NaSrAs (Pnma) was studied in r2SCAN+rVV10 shifted to the HSE06 gap, where its theoretical absorption edge offset above Eg equals 0.11 eV, its photon energy at which the direct absorption coefficient reaches 10 μm⁻¹ equals 2.40 eV, its direct-transition absorption coefficient α(589 nm) equals 3.1 per μm and its ideal PCE at 0.5 μm absorber thickness (direct transitions only) equals 24.6 %. RbLiCu2(SO4)2(OH)·H2O (Cm) was studied in r2SCAN shifted to the HSE06 gap, where its theoretical absorption edge offset above Eg equals 0.07 eV, its photon energy at which the direct absorption coefficient reaches 10 μm⁻¹ equals 0.83 eV, its direct-transition absorption coefficient α(589 nm) equals 0.14 per μm and its ideal PCE at 0.5 μm absorber thickness (direct transitions only) equals 9.1 %. Within r2SCAN shifted to the HSE06 gap, Ba2Cu3O6 (P2/m) is found to have a theoretical absorption edge offset above Eg of 0.02 eV, a photon energy at which the direct absorption coefficient reaches 10 μm⁻¹ of 1.86 eV and an ideal PCE at 0.5 μm absorber thickness (direct transitions only) of 28.3 %. Na3Np3ZrS8 (R-3m) was studied in r2SCAN shifted to the HSE06 gap, where its theoretical absorption edge offset above Eg equals 0.28 eV, its photon energy at which the direct absorption coefficient reaches 10 μm⁻¹ equals 1.61 eV, its direct-transition absorption coefficient α(589 nm) equals 18 per μm and its ideal PCE at 0.5 μm absorber thickness (direct transitions only) equals 27.2 %. Tl2CdNpCl8 (P2/m) was studied in r2SCAN+rVV10 shifted to the HSE06 gap, where its theoretical absorption edge offset above Eg equals 0.08 eV, its photon energy at which the direct absorption coefficient reaches 10 μm⁻¹ equals 4.25 eV, its direct-transition absorption coefficient α(589 nm) equals 0.00 per μm and its ideal PCE at 0.5 μm absorber thickness (direct transitions only) equals 6.7 %. Within r2SCAN+U shifted to the HSE06 gap, RaNiAtO6 (C2) is found to have a theoretical absorption edge offset above Eg of 0.01 eV, a photon energy at which the direct absorption coefficient reaches 10 μm⁻¹ of 3.13 eV, a direct-transition absorption coefficient α(589 nm) of 0.00 per μm and an ideal PCE at 0.5 μm absorber thickness (direct transitions only) of 17.6 %. Within r2SCAN shifted to the HSE06 gap, Ac3NpP2N8 (P-3m1) is found to have a theoretical absorption edge offset above Eg of 0.56 eV, a photon energy at which the direct absorption coefficient reaches 10 μm⁻¹ of 2.73 eV, a direct-transition absorption coefficient α(589 nm) of 0.12 per μm and an ideal PCE at 0.5 μm absorber thickness (direct transitions only) of 12.8 %. Within r2SCAN+rVV10 shifted to the HSE06 gap, NaTlNpBr6 (P-31c) is found to have a theoretical absorption edge offset above Eg of 0.19 eV, a photon energy at which the direct absorption coefficient reaches 10 μm⁻¹ of 4.29 eV, a direct-transition absorption coefficient α(589 nm) of 0.00 per μm and an ideal PCE at 0.5 μm absorber thickness (direct transitions only) of 11.7 %. Sr2ZnSbN (P21/m) was studied in r2SCAN+rVV10 shifted to the HSE06 gap, where its theoretical absorption edge offset above Eg equals 0.89 eV, its photon energy at which the direct absorption coefficient reaches 10 μm⁻¹ equals 2.46 eV, its direct-transition absorption coefficient α(589 nm) equals 2.0 per μm and its ideal PCE at 0.5 μm absorber thickness (direct transitions only) equals 11.9 %. CsAu2As (Cmcm) was studied in r2SCAN+rVV10 shifted to the HSE06 gap, where its theoretical absorption edge offset above Eg equals 0.17 eV, its photon energy at which the direct absorption coefficient reaches 10 μm⁻¹ equals 1.95 eV and its ideal PCE at 0.5 μm absorber thickness (direct transitions only) equals 25.6 %. Rb2WBr2F4 (I4/mmm) was studied in r2SCAN+U+rVV10 shifted to the HSE06 gap, where its theoretical absorption edge offset above Eg equals 1.38 eV, its photon energy at which the direct absorption coefficient reaches 10 μm⁻¹ equals 5.38 eV, its direct-transition absorption coefficient α(589 nm) equals 0.00 per μm and its ideal PCE at 0.5 μm absorber thickness (direct transitions only) equals 0.2 %. Within r2SCAN+U shifted to the HSE06 gap, YMnW2O8 (P1) is found to have a theoretical absorption edge offset above Eg of 0.06 eV, a photon energy at which the direct absorption coefficient reaches 10 μm⁻¹ of 3.56 eV, a direct-transition absorption coefficient α(589 nm) of 2.2 per μm and an ideal PCE at 0.5 μm absorber thickness (direct transitions only) of 21.6 %. Within r2SCAN shifted to the HSE06 gap, MgAm2(BO3)2 (C2/m) is found to have a theoretical absorption edge offset above Eg of 0.13 eV, a photon energy at which the direct absorption coefficient reaches 10 μm⁻¹ of 2.42 eV, a direct-transition absorption coefficient α(589 nm) of 4.9 per μm and an ideal PCE at 0.5 μm absorber thickness (direct transitions only) of 25.0 %. Within r2SCAN shifted to the HSE06 gap, DyYN2 (P4/mmm) (remark: 4f levels left out) is found to have a theoretical absorption edge offset above Eg of 0.34 eV, a photon energy at which the direct absorption coefficient reaches 10 μm⁻¹ of 1.47 eV, a direct-transition absorption coefficient α(589 nm) of 20 per μm and an ideal PCE at 0.5 μm absorber thickness (direct transitions only) of 23.6 %. Cs3RbNa2Bi2 (P3m1) was studied in r2SCAN+rVV10 shifted to the HSE06 gap, where its theoretical absorption edge offset above Eg equals 0.29 eV, its photon energy at which the direct absorption coefficient reaches 10 μm⁻¹ equals 1.69 eV, its direct-transition absorption coefficient α(589 nm) equals 35 per μm and its ideal PCE at 0.5 μm absorber thickness (direct transitions only) equals 13.4 %. CsMo3O8 (P-3m1) was studied in r2SCAN+U shifted to the HSE06 gap, where its theoretical absorption edge offset above Eg equals 0.18 eV, its photon energy at which the direct absorption coefficient reaches 10 μm⁻¹ equals 2.68 eV, its direct-transition absorption coefficient α(589 nm) equals 0.00 per μm and its ideal PCE at 0.5 μm absorber thickness (direct transitions only) equals 12.4 %. KLa2CuS4 (Cmcm) was studied in r2SCAN+rVV10 shifted to the HSE06 gap, where its theoretical absorption edge offset above Eg equals 1.05 eV, its photon energy at which the direct absorption coefficient reaches 10 μm⁻¹ equals 3.56 eV, its direct-transition absorption coefficient α(589 nm) equals 0.069 per μm and its ideal PCE at 0.5 μm absorber thickness (direct transitions only) equals 10.6 %. Within r2SCAN+rVV10 shifted to the HSE06 gap, RbAuPo (Pmma) is found to have a theoretical absorption edge offset above Eg of 0.31 eV and a photon energy at which the direct absorption coefficient reaches 10 μm⁻¹ of 1.88 eV. Within r2SCAN+rVV10 shifted to the HSE06 gap, Ba2NpSe4 (Pbam) is found to have a theoretical absorption edge offset above Eg of 0.21 eV, a photon energy at which the direct absorption coefficient reaches 10 μm⁻¹ of 3.03 eV, a direct-transition absorption coefficient α(589 nm) of 0.12 per μm and an ideal PCE at 0.5 μm absorber thickness (direct transitions only) of 16.1 %. Within r2SCAN shifted to the HSE06 gap, MnGa2S4 (I-42m) is found to have a theoretical absorption edge offset above Eg of 0.18 eV, a photon energy at which the direct absorption coefficient reaches 10 μm⁻¹ of 4.11 eV, a direct-transition absorption coefficient α(589 nm) of 0.00 per μm and an ideal PCE at 0.5 μm absorber thickness (direct transitions only) of 6.6 %. Within r2SCAN+rVV10 shifted to the HSE06 gap, TlGdTe2 (R-3m) is found to have a theoretical absorption edge offset above Eg of 0.94 eV, a photon energy at which the direct absorption coefficient reaches 10 μm⁻¹ of 2.47 eV, a direct-transition absorption coefficient α(589 nm) of 2.3 per μm and an ideal PCE at 0.5 μm absorber thickness (direct transitions only) of 12.7 %. HgZnS2 (Cm) was studied in r2SCAN shifted to the HSE06 gap, where its theoretical absorption edge offset above Eg equals 0.08 eV, its photon energy at which the direct absorption coefficient reaches 10 μm⁻¹ equals 2.78 eV, its direct-transition absorption coefficient α(589 nm) equals 5.6 per μm and its ideal PCE at 0.5 μm absorber thickness (direct transitions only) equals 28.8 %. Within r2SCAN shifted to the HSE06 gap+SOC, Tl2BiP2S7 (C2/c) is found to have a theoretical absorption edge offset above Eg of 0.08 eV, a photon energy at which the direct absorption coefficient reaches 10 μm⁻¹ of 2.62 eV, a direct-transition absorption coefficient α(589 nm) of 0.00 per μm and an ideal PCE at 0.5 μm absorber thickness (direct transitions only) of 14.7 %. Np2H2I3Cl (P3m1) was studied in r2SCAN+rVV10 shifted to the HSE06 gap, where its theoretical absorption edge offset above Eg equals 0.01 eV, its photon energy at which the direct absorption coefficient reaches 10 μm⁻¹ equals 2.77 eV, its direct-transition absorption coefficient α(589 nm) equals 0.00 per μm and its ideal PCE at 0.5 μm absorber thickness (direct transitions only) equals 10.2 %. Within r2SCAN shifted to the HSE06 gap, SrCeTcN4 (P21/m) is found to have a theoretical absorption edge offset above Eg of 0.12 eV, a photon energy at which the direct absorption coefficient reaches 10 μm⁻¹ of 1.97 eV, a direct-transition absorption coefficient α(589 nm) of 12 per μm and an ideal PCE at 0.5 μm absorber thickness (direct transitions only) of 22.9 %. Y3CuSnSe7 (P63) was studied in r2SCAN shifted to the HSE06 gap, where its theoretical absorption edge offset above Eg equals 0.27 eV, its photon energy at which the direct absorption coefficient reaches 10 μm⁻¹ equals 2.74 eV, its direct-transition absorption coefficient α(589 nm) equals 0.21 per μm and its ideal PCE at 0.5 μm absorber thickness (direct transitions only) equals 16.5 %. Within r2SCAN shifted to the HSE06 gap, SrCa2IrO6 (P21/c) is found to have a theoretical absorption edge offset above Eg of 0.10 eV, a photon energy at which the direct absorption coefficient reaches 10 μm⁻¹ of 2.42 eV, a direct-transition absorption coefficient α(589 nm) of 0.00 per μm and an ideal PCE at 0.5 μm absorber thickness (direct transitions only) of 16.0 %. Within r2SCAN shifted to the HSE06 gap, TlTcF6 (R-3m) is found to have a theoretical absorption edge offset above Eg of 0.09 eV, a photon energy at which the direct absorption coefficient reaches 10 μm⁻¹ of 2.05 eV, a direct-transition absorption coefficient α(589 nm) of 12 per μm and an ideal PCE at 0.5 μm absorber thickness (direct transitions only) of 16.2 %. Sr5Si2N6 (C2/c) was studied in r2SCAN shifted to the HSE06 gap, where its theoretical absorption edge offset above Eg equals 0.82 eV, its photon energy at which the direct absorption coefficient reaches 10 μm⁻¹ equals 3.66 eV, its direct-transition absorption coefficient α(589 nm) equals 0.00 per μm and its ideal PCE at 0.5 μm absorber thickness (direct transitions only) equals 2.3 %. SrYAgSe3 (C2/m) was studied in r2SCAN+rVV10 shifted to the HSE06 gap, where its theoretical absorption edge offset above Eg equals 0.64 eV, its photon energy at which the direct absorption coefficient reaches 10 μm⁻¹ equals 3.17 eV, its direct-transition absorption coefficient α(589 nm) equals 0.93 per μm and its ideal PCE at 0.5 μm absorber thickness (direct transitions only) equals 15.6 %. KAmGeS4 (P21) was studied in r2SCAN+rVV10 shifted to the HSE06 gap, where its theoretical absorption edge offset above Eg equals 0.07 eV, its photon energy at which the direct absorption coefficient reaches 10 μm⁻¹ equals 2.38 eV, its direct-transition absorption coefficient α(589 nm) equals 1.7 per μm and its ideal PCE at 0.5 μm absorber thickness (direct transitions only) equals 19.5 %. Within r2SCAN+rVV10 shifted to the HSE06 gap, K2U3SnS8 (R3m) is found to have a theoretical absorption edge offset above Eg of 0.14 eV, a photon energy at which the direct absorption coefficient reaches 10 μm⁻¹ of 2.36 eV, a direct-transition absorption coefficient α(589 nm) of 0.00 per μm and an ideal PCE at 0.5 μm absorber thickness (direct transitions only) of 15.4 %.